Computed values

Calculations on KGaH2 (001) (Cmcm) (film thickness 18.0 Å) with DFT-LDA yield an E_vac − E_CBM of 2.5 eV.
Calculations on a sheet of ZnTe (R-3m) (2 layers thick) with rSCAN yield an E_vac − E_CBM of 4.1 eV. When ZnTe (zincblende, F-43m) is measured, the electron affinity is 3.53 eV (300 K).
With r2SCAN+rVV10, we obtain for Rb2HOBr (010) (P21/m) (film thickness 6.6 Å) an E_vac − E_CBM of 1.0 eV.
Calculations on Sb substituting for Se in a sheet of Mg2SeI2 (1 in 7) with vdW-DF2 yield an E_vac − E_CBM of 5.4 eV.
With TASK, we obtain for the (110) surface of MgCuP (F-43m) (8.2 Å film) an E_vac − E_CBM of 1.9 eV.
Calculations on a neutral Se vacancy (next to 1 Pt and 2 Sn) in a sheet of SnPtS2Se2 (supercell size: 36 atoms) with HISS+SOC (remark: doubtful) yield an E_vac − E_CBM of 4.4 eV.
With r2SCAN meta-GGA, we obtain for zincblende LiCl (110) (film thickness 7.7 Å) an E_vac − E_CBM of 1.3 eV.
With HSE06 hybrid DFT, we obtain for the (010) surface of YWN3 (Pmc21) (11.8 Å film) an E_vac − E_CBM of 3.3 eV.
With PBEsol+D3(BJ), we obtain for Li2CaBr4 (110) (C2/m) (film thickness 4.0 Å) an E_vac − E_CBM of 2.4 eV.
With optPBE-vdW, we obtain for Zn substituting for Cd in a sheet of CdI2 (1 in 16) an E_vac − E_CBM of 4.1 eV.
With TASK, we obtain for BaCrO4 (001) (Cmcm) (film thickness 7.9 Å) an E_vac − E_CBM of 3.7 eV.
With HSE06 hybrid DFT, we obtain for CdZn4Se4Te (010) (Imm2) (film thickness 6.2 Å) an E_vac − E_CBM of 3.5 eV.